rhombohedral LaAlO3, diffusion of interstitial Cu, path: the lowest for long-range travel, charge +1 by r2SCAN (remark: an unconfirmed saddle; not checked against measurements) => migration energy barrier 1.15 eV
bare Ru(0001), reaction [C4H10O3P]H* + RuCp2 → [C4H10O3P]Ru(C5H5)* + CpH (RuCp2 = bis(cyclopentadienyl)ruthenium) at a full inhibitor layer of butylphosphonic acid (bound by BuPO3H2 → PC4H10O3* + ½ H2; 5.7 per nm²), 1.57 nm² cell, gas at 10 Pa by transition-state theory on rev-vdW-DF2//r²SCAN+rVV10 (remark: not checked against measurements; from a constrained structure, not a true saddle; the reference layer relaxed to a lower form; with estimated vibrations) => log10 k_fwd (k_fwd in s⁻¹, adsorbed reactant) at 250 °C -63.0
diamond cubic Si in Fd-3m, Ga on Si's site next to Pt on Si's site, net spin 0 μB at charge +1 and 1 μB at charge 0 by HSE06 => mass-weighted atomic displacement between the relaxed +1 and 0 charge states 2.69 amu^½ Å, maximum ionic displacement between the +1 and 0 charge states 0.14 Å
bare W(110) slab, reaction HfCp(NMe2)3 → C11H22HfN3* + H* (by C-H scission; HfCp(NMe2)3 = (cyclopentadienyl)tris(dimethylamido)hafnium) at a full inhibitor layer of benzenethiol (bound by PhSH → C6H5* + S* + ½ H2; 2.0 per nm²), 1.48 nm² cell by r²SCAN+rVV10 (remark: not checked against measurements; a product has no bond to the surface, and might desorb) => final-state energy with products adsorbed, relative to reactants at infinite separation -0.66 eV
a-HfO2 with a surface OH coverage of 6.7 per nm², reaction MoO2Cl2 → MoO2Cl* + Cl*, 1.19 nm² cell, gas at 10 Pa by transition-state theory on r²SCAN+rVV10 (remark: this method missed its lab check on sticking probabilities; a higher saddle may lie on the way; one patch of a glass that a learned potential made; other bonds change too; the product can fall back, so it assumes a further step that takes 1 s; the saddle may be that of another motion) => log₁₀ of the net reaction rate per surface site (s⁻¹) at 150 °C, side reactions ignored 0.2, log₁₀ of the net reaction rate per surface site (s⁻¹) at 250 °C, side reactions ignored 0.2, log₁₀ of the net reaction rate per surface site (s⁻¹) at 350 °C, side reactions ignored 0.2, log₁₀ of the net reaction rate per surface site (s⁻¹) at 450 °C, side reactions ignored -1.2
reaction Ti(N(CH3)2)2(CH3)Cl* → Ti(N(CH3)2)2Cl* + CH3* on Al-terminated Al3Ti(110) by harmonic transition-state theory on r²SCAN+rVV10//rev-vdW-DF2 (remark: the same calculation in rev-vdW-DF2 missed its lab check on barriers) => log10 k_f(200 °C) in s⁻¹ 7.7, log10 k_f(300 °C) in s⁻¹ 8.7, log10 k_f(400 °C) in s⁻¹ 9.4, log10 of the reverse rate coefficient in s⁻¹ per surface site at 300 °C, for unit coverages of the reacting species 5.4
splitting of surface-bound SiI3N(C(CH3)(NCH(CH3)2))(CH(CH3)2) into surface-bound SiI3 and N,N'-diisopropylacetamidinate fragments on the Si-terminated (111) face of NiSi2, iPr-amd: N,N'-diisopropylacetamidinate by harmonic transition-state theory on RPBE//rev-vdW-DF2 => log10 of the reverse rate coefficient in s⁻¹ per surface site at 300 °C, for unit coverages of the reacting species -11.5, log10 γ at 300 °C, γ = reaction probability per gas-surface collision -30.2
BaTiO3(001) thin-film capacitor (polar tetragonal P4mm phase) with TiC(001) electrodes at zero bias (short circuit), 17 cation planes thick, ending in BaO, rock-salt TiC strained to fit the film, abrupt single-domain model by r²SCAN+rVV10 (remark: not checked against measurements; the electrode is strained by up to 8.2%) => out-of-plane lattice strain in the center of the film relative to bulk under the same in-plane strain 0.1 %